Simulation summary

## ZnAuRh2Ba4 [P-6m2, no. 187]
r²SCAN+rVV10 results
DOS within ~0.2 eV of EF: 0.774 states/eV per atom

## Co4Sc5Si [P4/mmm, no. 123]
BLYP+SOC results
DOS within ~0.2 eV of EF: 0.432 states/eV per atom
largest single-site spin moment (m_max): 0.611 Bohr magnetons
max. abs. orbital moment on a single atom: 0.025 Bohr magnetons

## B2 RuTi [Pm-3m, no. 221], +0.75% uniaxial strain along [111]
LDA results
DOS within ~0.2 eV of EF: 0.262 states/eV per atom
mean magnitude of the group velocity on the Fermi surface: 7.115 10⁵ m/s
energy difference ΔE with respect to the unstrained lattice: 0.585 meV per atom
applied uniaxial stress (σ > 0 for tension): 1.802 GPa

## W2B [I4/mcm, no. 140], at 9 GPa
LDA results
DOS within ~0.2 eV of EF: 0.578 states/eV per atom

## Pb2Al2KCs [P4mm, no. 99]
HSE06 results
remark: doubtful: the k-mesh, or the interpolation on it, may be too coarse
DOS within ~0.2 eV of EF: 0.093 states/eV per atom

## Ni2YbAs2 [I4/mmm, no. 139]
HSE06 results
DOS within ~0.2 eV of EF: 0.349 states/eV per atom

## Ti3PbO [Pm-3m], on the lattice of Ti3SnO
HSE06 results
DOS within ~0.2 eV of EF: 0.364 states/eV per atom
spin polarization near EF: -9.74 %
largest single-site spin moment (m_max): 0.925 Bohr magnetons

## RhPt8 [I4/mmm], +0.75% uniaxial strain along [001]
PBEsol results
DOS within ~0.2 eV of EF: 1.843 states/eV per atom
energy difference ΔE with respect to the unstrained lattice: 0.509 meV per atom
applied uniaxial stress (σ > 0 for tension): 1.341 GPa

## Mn8Ge [I4/mmm, no. 139]
WC results
DOS within ~0.2 eV of EF: 1.192 states/eV per atom

## SbSe2 [P6_3/mmc, no. 194]
r²SCAN+rVV10 results
DOS within ~0.2 eV of EF: 0.499 states/eV per atom

## Ni4Y2MgSi3 [P-4m2, no. 115], +1% biaxial strain in the (110) plane
PBEsol results
DOS within ~0.2 eV of EF: 0.671 states/eV per atom
energy difference ΔE with respect to the unstrained lattice: 1.842 meV per atom
half-trace of the in-plane stress tensor (compression negative): 1.942 GPa

## AlWF6 [Fm-3m, no. 225]
SCAN results
DOS within ~0.2 eV of EF: 1.800 states/eV per atom

## RuSi [P6_3/mmc, no. 194]
rSCAN results
DOS within ~0.2 eV of EF: 0.491 states/eV per atom

## Ni4PtPd2Mn [P4/mmm, no. 123]
PBEsol results
DOS within ~0.2 eV of EF: 1.484 states/eV per atom
spin polarization near EF: -38.76 %
largest single-site spin moment (m_max): 3.478 Bohr magnetons
E_MCA (positive: easy axis, negative: easy plane): -0.163 meV per atom
MAE per unit volume (positive for easy-axis anisotropy): -2.101 MJ/m³
orbital magnetic moment of the most magnetic element: 0.006 Bohr magnetons

## Al3AgNi4 [P4/mmm, no. 123]
r2SCAN results
DOS within ~0.2 eV of EF: 0.534 states/eV per atom

## MoTaSnS6 [P3m1, no. 156]
HSE06 results
DOS within ~0.2 eV of EF: 0.215 states/eV per atom